{"formula": "Co", "sg": "P63/mmc", "case": "step along [1-210] (that of faces tilted towards (10-10)) on the (10-11) surface, unreconstructed, terrace ending in a close pair of planes, one layer high, from the vicinal (40-43) surface with terraces 17.0 Å wide, lowest-energy edge termination in PBEsol, whose least coordinated atom is Co with 8 neighbours", "xc": "r2SCAN+rVV10 on rescaled PBEsol geometries", "remark": "this method missed its lab check; a single point with large forces left, so relaxing it would change the energy; depends on the convention for the terraces' area, here their perpendicular projection", "energy to form one repeat length of step edge [meV]": 113, "step formation energy β per unit length [meV/Å]": 45.7}